Simulation summary

When Pb4Sr2Sb3As [#8] is calculated with r2SCAN, the E_form is -0.60 eV per atom.

When CuCaTeF [#129] ((001) in-plane biaxial strain of -1.5%) is calculated with GW (G0W0@HSE06), the theoretical VBM–CBM gap is 2.97 eV.

When AgGaS2 (silver gallium sulfide) [#12] is calculated with r2SCAN, the static dielectric constant ε0 is 12.3. In the lab, AgGaS2 (chalcopyrite, I-42d) shows a static permittivity of 8.37.

When ZrLiSi (zirconium lithium silicide) [#187] is calculated with HSE06, the atomic volume is 15.9 Å^3/atom.

We ran TM on the Ag-Cu compound AgCu [#129] and found that its theoretical VBM–CBM gap is 0.00 eV.

When TaZnAl [P4/nmm] is calculated with rMS-RPBEl, the density of electronic states g(E) within roughly 0.2 eV on either side of the Fermi level is 0.484 states/eV per atom.

When Mg3CdZn2Se6 [P3m1] is calculated with LDA, the theoretical lowest direct bandgap is 1.002 eV.

When the Mo-Ta-W compound MoTaW4 [#65] is calculated with LDA, the density of electronic states g(E) within roughly 0.2 eV on either side of the Fermi level is 0.413 states/eV per atom.

We ran r2SCAN on the Co-In compound Co2In3 [#164] and found that its density of electronic states g(E) within roughly 0.2 eV on either side of the Fermi level is 0.586 states/eV per atom, its spin polarisation near the Fermi level is -52.99 % and its maximum local spin moment is 1.201 μB.

When the Ti-Fe-Ni compound Ti4FeNi [#123] is calculated with AM05, the atomic volume is 13.8 Å^3/atom.

When NiCo3F4Br4 [#8] is calculated with r2SCAN, the net spin moment is 0.92 Bohr magnetons per atom.

When ScInS2 (scandium indium sulfide) [#166] is calculated with HSE06, the atomic volume is 22.8 Å^3/atom.